Computed values

| formula | system | theory | remark | result |
|---|---|---|---|---|
| hydrogen-covered (111) surface of silicon | reaction SiHCl(g) + H* → SiH2Cl* (insertion in a surface bond) at a surface Si atom, 1.15 nm² cell | transition-state theory on HSE06-D3(BJ)//r2SCAN+rVV10 with a CCSD(T) cluster correction | not checked against measurements | log10 of the pseudo-first-order rate constant (s⁻¹) for reaction of a free site with the gas at 1 Torr and 400 °C 4.6; log10 of the pseudo-first-order rate constant (s⁻¹) for reaction of a free site with the gas at 1 Torr and 600 °C 4.0; log10 of the pseudo-first-order rate constant (s⁻¹) for reaction of a free site with the gas at 1 Torr and 800 °C 3.6; log10 of the pseudo-first-order rate constant (s⁻¹) for reaction of a free site with the gas at 1 Torr and 1000 °C 3.4 |
| gas-phase reaction NbCl3 → NbCl2 + Cl | - | optB88-vdW//PBE0-D3(BJ) | not checked against measurements | Δ_rH(298 K) 431.1 kJ/mol |